Calculated properties

With DFT (LDA), we obtain for ZnNiBaCl₆ (P312, no. 149) a volume of 24.0 Å³/atom. With r²SCAN+D3(BJ), we obtain for In₂CaO₄ (P2₁/m, no. 11) a me* of 0.33 m_e.